Calculated properties

Task: estimate the optB88-vdW//r2SCAN+rVV10 result for (benzene)(1,3-cyclohexadiene)ruthenium adsorbed on a full inhibitor layer of acetylacetone (enol) (bound by Hacac + NH2* → C5H7O2* + NH3; 3.4 per nm²), less one molecule per cell, on amorphous Si3N4 film surface with NH2 and NH site densities of 4.3 and 4.3 nm⁻², respectively (simulation cell cross-section 1.16 nm²) (remark: not checked against measurements; one patch of a glass that a learned potential made; the slab has a lower form).
Answer: molecular E_ads, negative for exothermic adsorption -0.87 eV

Task: estimate the rev-vdW-DF2//r2SCAN+rVV10 result for bis(tert-butylimido)bis(dimethylamido)molybdenum adsorbed on bare ruthenium(0001) (simulation cell cross-section 1.57 nm²) (remark: this method missed its lab check on desorption).
Answer: molecular E_ads, negative for exothermic adsorption -3.38 eV

Task: estimate the optB88-vdW//r2SCAN+rVV10 result for NH3 adsorbed on a full inhibitor layer of acetic acid (bound by AcOH + OH* → C2H3O2* + H2O; 0.7 per nm²) on methylated a-SiO2 representing SiOCH, with surface densities of 2.8 nm⁻² for Si-CH3 and 1.4 nm⁻² for OH (simulation cell cross-section 1.45 nm²) (remark: r2SCAN+rVV10 missed its lab check on layers' densities and losses; one patch of a glass that a learned potential made; the slab may have a lower form).
Answer: molecular E_ads, negative for exothermic adsorption -0.39 eV

Task: estimate the r2SCAN+rVV10 result for HfCl4 adsorbed on a full inhibitor layer of pivalic acid (bound by tBuCOOH → C5H9O2* + ½ H2; 3.4 per nm²), less one molecule per cell, on bare Cu(111) (1.48 nm² cell) (remark: not checked against measurements; the inhibitors move aside, over an unknown barrier).
Answer: molecular E_ads, negative for exothermic adsorption -2.33 eV